With r2SCAN+rVV10, we obtain for K3SbBr6 (R-3) a quadrupole coupling eQV_zz of ¹²¹Sb of 0.13 mm/s.
Calculations on YSbBr$_6$ (P312, no. 149) with r2SCAN+rVV10 yield a quadrupole coupling eQV_zz of ¹²¹Sb of 0.12 mm/s.